Simulation summary

Task: estimate the r2SCAN meta-GGA result for Fe4S4V [No. 87] (remark: doubtful: it includes the strain energy of another functional's geometry).
Answer: mixing enthalpy with respect to I4/m V5S4 and I4/m Fe5S4 -1.800 meV atom⁻¹

Q: What does r2SCAN meta-GGA give for V4FeS4 [I4/m] (remark: doubtful: it includes the strain energy of another functional's geometry)?
A: The mixing enthalpy with respect to I4/m V5S4 and I4/m Fe5S4 is -60.16 meV atom⁻¹.